When Cs3BiO3 (P213) is calculated with DFT (r2SCAN), the E_form is -1.48 eV/atom.